Calculated properties

r2SCAN with semicore states gives an O atom (bonded to 2 In, 1 Ga and 1 Zn at 1.89 to 2.27 Å) in amorphous InGaZnO4 (a-InGaZnO4) (defect-free, melt-quenched sample 7) (remark: such values missed their lab check; a learned potential made the glass) a ¹⁷O quadrupole coupling C_Q (eQV_zz/h) of -1.65 MHz.